DFT results

According to LAK, Al on Mo's site in a stack of amorphous Al2O3 between Mo(110) electrodes (in the electrode's outer plane at interface 1, at a site bonded to 3 Al + 10 Mo, 8.9×10¹³ per cm²) (remark: one site in one model; not checked against measurements) has a formation energy at the electrode's Fermi level (against fcc Al and bcc Mo) of -0.54 eV.

At the r²SCAN+rVV10 level, a free-standing (101) film of 6 cation layers cut from rutile (P42/mnm) SnO2 (with 1 × (O added as a peroxide) on each face per 27 Å² cell) (remark: not checked against measurements) shows a mean surface M–(μ_2-O) bond distance of 1.97 Å, a mean Bader charge of 2-coordinate oxygen at the surface of -1.21 e, a mean surface M–(μ_3-O) bond distance of 2.09 Å, a mean Bader charge of 3-coordinate oxygen at the surface of -1.27 e, a mean bond length of peroxide O bound to 1 cation (at the surface) of 2.01 Å and a mean Bader charge of peroxide O bound to 1 cation (at the surface) of -0.53 e.

According to rev-vdW-DF2, cyclo[CH₂CH₂CH₂CH₂CH₂](ads) on Ru(101̄5) (remark: this method missed its lab check on binding energies) has a harmonic Gibbs free energy of adsorption at 10 Pa and 200 °C of 0.41 eV, a harmonic Gibbs free energy of adsorption at 10 Pa and 300 °C of 0.66 eV and a harmonic Gibbs free energy of adsorption at 10 Pa and 400 °C of 0.91 eV.

At the hybrid DFT (HSE06) level, a Se_N center in β-trisilicon tetranitride (N site with Si coordination number 3 and average bond distance 1.73 Å, supercell moment 1 μB for charge +2, 0 μB for charge +1, metastable atomic arrangement for charge +1) (remark: such energies were too low in their lab check) shows a vertical emission energy for radiative electron capture at charge state +2 of 4.60 eV and an E_abs for hole photoemission to the valence band from q = +2 (vertical) of 1.16 eV.